{"formula": "MoOCl4* → MoOCl3* + Cl* on Mo(110) precovered with 8.0 Cl/nm²", "case": "lateral cell area: 1.12 nm²", "xc": "r2SCAN+rVV10//rev-vdW-DF2", "remark": "the same calculation in rev-vdW-DF2 missed its lab check on clean surfaces' barriers; the layer rearranges into a higher form than its reference, and a lower one may exist; only an estimate, as no saddle converged", "activation energy of the reverse reaction from the separately adsorbed products [eV]": 0.59}
{"formula": "the reaction Ni(CO)* → Ni* + CO* on Ni-terminated δ-Ni2Si(100) (axes b < a < c) precovered with 15.3 Si per nm²", "case": "1.05 nm² cell", "xc": "rev-vdW-DF2", "remark": "this method missed its lab check on clean surfaces' barriers; the surface itself rearranges; the barrier may be far too high, as the path may not begin at the reactant's lowest pose", "activation energy of the reverse reaction from the separately adsorbed products [eV]": 0.25}